First-principles data

When YWN3 (C2/c) (at 7.5 GPa) is calculated with DD-r²SCANH, the calculated bandgap is 3.63 eV.
When Ga2AlPTe3 (Cm) (on the lattice of Ga2AlPSe3) is calculated with HSE, the calculated bandgap is 0.44 eV.
We ran LDA on HfRuRhIn (No. 129) and found that its calculated bandgap is 0.00 eV.
We ran M11-L on Al8N2P4SbAs (No. 38) (under uniaxial strain of -1.5% in the [001] direction) and found that its calculated bandgap is 0.34 eV.